* tetragonal dititanium nitride (Ti₂N) (P4₂/mnm), hydrogen in an interstitial position, most stable position, H coordination: 4 Ti: DFT-r2SCAN shortest H-Ti interatomic distance 1.95 Å, distance from H to the nearest ideal Ti lattice site 1.93 Å
* interstitial H at the (131) twin boundary in C54 TiSi2, 1.37 solute atoms per nm², with a the shortest axis and c the longest: DFT-r2SCAN nearest-neighbor H-Ti distance (shortest) 1.88 Å, nearest-neighbor H-Si distance (shortest) 2.04 Å, Bader charge on the hydrogen solute -0.54 e, extra boundary-normal displacement of the grains compared with the clean boundary (positive = expansion) 0.03 Å
* Ti2AlC (P63/mmc), H trapped at a vacancy of Al, H next to 3 Ti: DFT-r2SCAN shortest H-Ti interatomic distance 1.95 Å, H–vacancy distance (vacancy on the nearest ideal Al site) 1.37 Å
* orthorhombic titanium monosilicide (TiSi) (Pnma), hydrogen in an interstitial position, H at its preferred site, with 4 Ti and 4 Si in its coordination shell: DFT-r2SCAN shortest H-Ti interatomic distance 1.96 Å, shortest H-Si interatomic distance 2.41 Å, distance from H to the nearest ideal Ti lattice site 1.99 Å